Computed values

Crystal & Space group & Case & Functional & Remark & Result \\
\hline
Hf2Mn & I4/mmm & in the unit cell of Ta2Mn & PBEsol & - & electronic density of states near the Fermi level (within about 0.2 eV) 1.218 states/eV per atom; Fermi-surface average of vF 2.949 10⁵ m/s \\
AuPdZn & I4mm & under biaxial strain of +0.75% in the (001) plane & HSE12s & - & electronic density of states near the Fermi level (within about 0.2 eV) 0.279 states/eV per atom; Fermi-surface average of vF 10.24 10⁵ m/s; strain energy 0.503 meV atom⁻¹; average in-plane stress (tensile positive) 0.686 GPa \\
AuPtTi & P4/nmm & - & LDA (VWN) & - & electronic density of states near the Fermi level (within about 0.2 eV) 0.437 states/eV per atom \\
N3Ti4 & Cmmm & - & PBEsol & - & electronic density of states near the Fermi level (within about 0.2 eV) 0.500 states/eV per atom; VRH shear modulus G 129.7 GPa; Young's modulus (Voigt–Reuss–Hill average) 329.9 GPa; VRH Poisson's ratio 0.272; longitudinal wave speed cL in a polycrystal 8.867 km s⁻¹; vt (polycrystal) 4.963 km s⁻¹ \\
MgSnZr6 & P-6m2 & - & PBEsol & - & electronic density of states near the Fermi level (within about 0.2 eV) 0.751 states/eV per atom; VRH shear modulus G 44.82 GPa; Young's modulus (Voigt–Reuss–Hill average) 116.8 GPa; single-crystal elastic constant C11 158.8 GPa; single-crystal elastic constant C12 73.93 GPa; single-crystal elastic constant C13 59.80 GPa \\
CdHfSc4 & P4/mmm & - & HSE06 & - & electronic density of states near the Fermi level (within about 0.2 eV) 1.008 states/eV per atom \\
HfN3VZr & P3m1 & in the unit cell of HfZrTiN3 & LDA & - & electronic density of states near the Fermi level (within about 0.2 eV) 0.522 states/eV per atom \\
PtSr2Zn & Amm2 & - & r²SCAN & - & electronic density of states near the Fermi level (within about 0.2 eV) 0.522 states/eV per atom; Fermi-surface average of vF 4.963 10⁵ m/s; Drude plasma energy ħω_p averaged over directions 3.750 eV; bulk resistivity × MFP, directional mean 20.95 10⁻¹⁶ Ω m²; relative total energy (R3m phase taken as zero) 16.49 meV atom⁻¹ \\
Hf2InN & P6_3/mmc & +3% biaxial (11-20) strain at constant perpendicular cell length & MS-B86bl & - & electronic density of states near the Fermi level (within about 0.2 eV) 0.371 states/eV per atom; strain energy 30.05 meV atom⁻¹; average in-plane stress (tensile positive) 9.229 GPa \\
AgAsCl6Rb & C2 & - & r²SCAN+SOC & doubtful: the average over energy may be far from the value at the Fermi level itself, and can even change the other way & electronic density of states near the Fermi level (within about 0.2 eV) 0.580 states/eV per atom \\
La2RhC & Immm & - & r²SCAN & - & electronic density of states near the Fermi level (within about 0.2 eV) 0.760 states/eV per atom; Fermi-surface average of vF 3.434 10⁵ m/s; Drude plasma energy ħω_p averaged over directions 3.448 eV; bulk resistivity × MFP, directional mean 17.35 10⁻¹⁶ Ω m² \\
ZrCuAl2 & P4/mmm & - & HSE06 & - & electronic density of states near the Fermi level (within about 0.2 eV) 0.294 states/eV per atom; Fermi-surface average of vF 6.946 10⁵ m/s; VRH shear modulus G 76.45 GPa; Young's modulus (Voigt–Reuss–Hill average) 187.3 GPa; single-crystal elastic constant C11 192.6 GPa; single-crystal elastic constant C12 79.08 GPa \\
CN3Zr4 & R-3m & P = 6 GPa & AM05 & - & electronic density of states near the Fermi level (within about 0.2 eV) 0.299 states/eV per atom \\
Al3BiInP3 & P3m1 & - & PBEsol & - & electronic density of states near the Fermi level (within about 0.2 eV) 0.115 states/eV per atom \\
RhYZn & Cmcm & - & HISS & - & electronic density of states near the Fermi level (within about 0.2 eV) 0.424 states/eV per atom \\
CaF6InMn & P312 & - & LDA & - & electronic density of states near the Fermi level (within about 0.2 eV) 0.431 states/eV per atom; spin polarization P close to the Fermi level 100 %; maximum site-projected spin moment 3.661 μB \\
V6CN2 & P-31m & on the lattice of Ta6CN2 & r²SCAN+SOC & - & electronic density of states near the Fermi level (within about 0.2 eV) 0.763 states/eV per atom \\
AlPt2W & P4/mmm & - & AM05 & - & electronic density of states near the Fermi level (within about 0.2 eV) 0.660 states/eV per atom; Fermi-surface average of vF 4.359 10⁵ m/s \\
NiAs-type AuSn & - & - & HISS & - & electronic density of states near the Fermi level (within about 0.2 eV) 0.301 states/eV per atom; Fermi-surface average of vF 11.98 10⁵ m/s \\
Li2MgS4Sb & I-42m & - & r²SCAN+SOC & - & electronic density of states near the Fermi level (within about 0.2 eV) 0.412 states/eV per atom \\
Mn3SiV2 & R-3m & - & r²SCAN & doubtful & electronic density of states near the Fermi level (within about 0.2 eV) 0.700 states/eV per atom; spin polarization P close to the Fermi level 0.01 %; maximum site-projected spin moment 2.442 μB \\
Al3LaNi & I-4m2 & - & rMS-RPBEl & - & electronic density of states near the Fermi level (within about 0.2 eV) 0.576 states/eV per atom \\
LaYCo & Immm & -0.8% uniaxial strain along [100] & PBEsol & - & electronic density of states near the Fermi level (within about 0.2 eV) 0.931 states/eV per atom; strain energy 0.374 meV atom⁻¹; σ_uniaxial (tensile > 0) -0.637 GPa \\
AgAl3 & Pmmm & in the unit cell of NiAl3 & r²SCAN & - & electronic density of states near the Fermi level (within about 0.2 eV) 0.315 states/eV per atom \\
Al2PdPtZr2 & P-6m2 & - & LDA & - & electronic density of states near the Fermi level (within about 0.2 eV) 0.542 states/eV per atom \\
ordered Ti0.75Hf0.25 & Amm2 & in the unit cell of Ti3Nb & WC & - & electronic density of states near the Fermi level (within about 0.2 eV) 1.245 states/eV per atom; Fermi-surface average of vF 2.481 10⁵ m/s \\
Au2CaMgSi & I-4m2 & in the unit cell of CaMgAu2Al & BEEF-vdW & - & electronic density of states near the Fermi level (within about 0.2 eV) 0.545 states/eV per atom \\
CuAgSb & P4/nmm & - & r²SCAN-L & - & electronic density of states near the Fermi level (within about 0.2 eV) 0.359 states/eV per atom \\
Al2CaGa2 & P4/nmm & - & BEEF-vdW & - & electronic density of states near the Fermi level (within about 0.2 eV) 0.231 states/eV per atom \\
Y3Ir2Au & P4/mmm & - & r²SCAN+D3(BJ)-ATM & - & electronic density of states near the Fermi level (within about 0.2 eV) 0.484 states/eV per atom \\
V3W5 & Im-3m & in the unit cell of Ta3W5 & PBEsol & - & electronic density of states near the Fermi level (within about 0.2 eV) 0.677 states/eV per atom \\
AuPt2Zn & I-4m2 & - & HSE06 & - & electronic density of states near the Fermi level (within about 0.2 eV) 0.373 states/eV per atom; Fermi-surface average of vF 6.793 10⁵ m/s \\